Computed values

* Co25Pb2 in R-3m, well-separated dopants: LDA electronic density of states near the Fermi level (within about 0.4 eV) 1.247 states/eV per atom, spin polarization near EF -56.62 %, max. atomic spin moment ms 1.591 Bohr magnetons
* NbTaTi in P3m1, substitutional W on the Ti site (WTi), 1/9 substitution: r²SCAN electronic density of states near the Fermi level (within about 0.4 eV) 1.354 states/eV per atom
* WC-type molybdenum monocarbide, substitutional Na on the Mo site (NaMo), 1/18 substitution: HSE06 electronic density of states near the Fermi level (within about 0.4 eV) 0.209 states/eV per atom
* Ca6Se8Y in I4/mmm, substitutional Ta on the Ca site (TaCa), 1/12 substitution: HISS electronic density of states near the Fermi level (within about 0.4 eV) 0.107 states/eV per atom
* B2Ir5Mg2Mn in P4/mbm: PBEsol (remark: not the ground state) electronic density of states near the Fermi level (within about 0.4 eV) 0.370 states/eV per atom, spin polarization near EF 36.49 %, max. atomic spin moment ms 2.826 Bohr magnetons
* Ga6Pu in P4/nbm, substitutional Al on the Ga site (AlGa) (5-fold site), 1/24 substitution: LDA (remark: not the ground state) electronic density of states near the Fermi level (within about 0.4 eV) 1.178 states/eV per atom, spin polarization near EF 74.35 %, M_tot per cell 21.64 Bohr magnetons, max. atomic spin moment ms 4.975 Bohr magnetons
* Ba3SrAs in R-3m: r²SCAN electronic density of states near the Fermi level (within about 0.4 eV) 1.025 states/eV per atom
* rock-salt ScS in Fm-3m: PBEsol electronic density of states near the Fermi level (within about 0.4 eV) 0.519 states/eV per atom, polycrystalline shear modulus in the Voigt-Reuss-Hill approximation 57.95 GPa, E_Hill 148.0 GPa, C11 267.6 GPa, C12 32.37 GPa, C44 34.54 GPa
* In2IrZn in P63/mmc, neutral Ne in an interstitial position (Ne_i), 32 atoms/cell: BEEF-vdW electronic density of states near the Fermi level (within about 0.4 eV) 0.238 states/eV per atom
* AuOP2Y2 in C2/m: PBEsol electronic density of states near the Fermi level (within about 0.4 eV) 0.113 states/eV per atom
* GaIn3Mg12 in P4/mmm: optB88-vdW (remark: doubtful) electronic density of states near the Fermi level (within about 0.4 eV) 0.354 states/eV per atom
* La6SiP2Se3 in C2/m, neutral H interstitial, 36-atom cell: HSE06 electronic density of states near the Fermi level (within about 0.4 eV) 0.283 states/eV per atom